When LaYPtZn (space group Amm2, orthorhombic) is calculated with HSE, the density of states within about 0.2 eV of the Fermi level is 0.726 states/eV per atom and the mean Fermi velocity is 3.472 10⁵ m/s.
We ran HSE on TaW2N3 (space group P4/mmm, tetragonal) and found that its density of states within about 0.2 eV of the Fermi level is 0.154 states/eV per atom, its shear modulus (Hill average) is 227.9 GPa, its Young's modulus (Hill average) is 565.4 GPa, its elastic constant C11 is 787.9 GPa, its elastic constant C12 is 130.2 GPa and its elastic constant C13 is 162.2 GPa.
When LaY3Sb2Se2 (space group Pm, monoclinic) (-0.5% biaxial strain in the (100) plane) is calculated with HSE, the density of states within about 0.2 eV of the Fermi level is 0.324 states/eV per atom, the energy relative to the unstrained cell is 0.445 meV/atom and the mean in-plane stress, positive in tension is -0.519 GPa.
When ordered Ge0.25Sn0.625Si0.125 (space group Cmm2, orthorhombic) is calculated with r²SCAN, the density of states within about 0.2 eV of the Fermi level is 0.073 states/eV per atom.
When Y4ScAl5 (space group P4/mmm) is calculated with HSE, the density of states within about 0.2 eV of the Fermi level is 0.308 states/eV per atom.
When Mo8Pd (space group I4/mmm) is calculated with HSE, the density of states within about 0.2 eV of the Fermi level is 0.689 states/eV per atom.
When Au3In (space group Pm-3m, cubic) is calculated with r2SCAN+SOC, the density of states within about 0.2 eV of the Fermi level is 0.305 states/eV per atom and the mean Fermi velocity is 11.99 10⁵ m/s.
We ran r²SCAN on CdO (space group Fm-3m) (+1.2% biaxial strain in the (001) plane) and found that its density of states within about 0.2 eV of the Fermi level is 0.037 states/eV per atom, its energy relative to the unstrained cell is 2.402 meV/atom and its mean in-plane stress, positive in tension is 2.385 GPa.
When NbMo2Si6 (space group C222, orthorhombic) (+2% biaxial strain in the (001) plane) is calculated with HSE, the density of states within about 0.2 eV of the Fermi level is 0.223 states/eV per atom, the energy relative to the unstrained cell is 14.43 meV/atom and the mean in-plane stress, positive in tension is 8.185 GPa.
When LiBaGaBi2 (space group I-4m2) (on the lattice of LiBaAlBi2) is calculated with r²SCAN, the density of states within about 0.2 eV of the Fermi level is 0.029 states/eV per atom.
We ran GGA-PBEsol on ScPt2In (space group Fm-3m) and found that its density of states within about 0.2 eV of the Fermi level is 0.447 states/eV per atom, its mean Fermi velocity is 7.415 10⁵ m/s, its Drude plasma energy (mean over directions) is 6.238 eV and its resistivity times mean free path, ρλ (mean over directions) is 9.687 10⁻¹⁶ Ω m².
We ran GGA-PBEsol on SrCaZnGa (space group Amm2, orthorhombic) and found that its density of states within about 0.2 eV of the Fermi level is 0.746 states/eV per atom, its mean Fermi velocity is 3.691 10⁵ m/s, its shear modulus (Hill average) is 17.01 GPa, its Young's modulus (Hill average) is 43.19 GPa, its Drude plasma energy (mean over directions) is 3.228 eV and its resistivity times mean free path, ρλ (mean over directions) is 19.70 10⁻¹⁶ Ω m².
We ran WC on VRuRhZn (space group F-43m) and found that its density of states within about 0.2 eV of the Fermi level is 0.250 states/eV per atom and its mean Fermi velocity is 3.099 10⁵ m/s.
We ran r²SCAN on ordered In0.75Al0.25As0.25Sb0.75 (space group P3m1, trigonal) and found that its density of states within about 0.2 eV of the Fermi level is 0.025 states/eV per atom.
We ran OFR2 on CaRu2Ga3 (space group P6/mmm, hexagonal) and found that its density of states within about 0.2 eV of the Fermi level is 0.829 states/eV per atom.
When TiP-type HfP (space group P63/mmc, hexagonal) is calculated with SCAN, the density of states within about 0.2 eV of the Fermi level is 0.248 states/eV per atom.
When MoSeTe (space group P-3m1) is calculated with rev-vdW-DF2, the density of states within about 0.2 eV of the Fermi level is 0.468 states/eV per atom.
When MoRh (space group P4/mmm, tetragonal) is calculated with GGA-PBEsol, the density of states within about 0.2 eV of the Fermi level is 0.513 states/eV per atom, the mean Fermi velocity is 7.322 10⁵ m/s, the shear modulus (Hill average) is 159.9 GPa, the Young's modulus (Hill average) is 406.8 GPa, the elastic constant C11 is 586.0 GPa and the elastic constant C12 is 100.9 GPa.
When Fe5Ge (space group P-3m1, trigonal) is calculated with optPBE-vdW, the density of states within about 0.2 eV of the Fermi level is 0.891 states/eV per atom, the spin polarisation near the Fermi level is -22.99 % and the largest spin moment on one atom is 2.415 μB.
When IrNi5 (space group Cmmm, orthorhombic) (-2.25% biaxial strain in the (010) plane) is calculated with BEEF-vdW, the density of states within about 0.2 eV of the Fermi level is 1.521 states/eV per atom, the spin polarisation near the Fermi level is -44.88 % and the largest spin moment on one atom is 0.676 μB.
When La2Ni4ZnGe3 (space group P-4m2, tetragonal) (on the lattice of La2Rh4ZnGe3) is calculated with AM05, the density of states within about 0.2 eV of the Fermi level is 0.758 states/eV per atom.
We ran optB88-vdW on Zr5Co (space group P4/mmm) (+3% shear strain between [100] and [001]) and found that its density of states within about 0.2 eV of the Fermi level is 1.142 states/eV per atom.
We ran optB86b-vdW on Ta2WN3 (space group Amm2, orthorhombic) and found that its density of states within about 0.2 eV of the Fermi level is 0.354 states/eV per atom.
When AgCu3Al4 (space group Cmmm, orthorhombic) is calculated with HSE, the density of states within about 0.2 eV of the Fermi level is 0.211 states/eV per atom.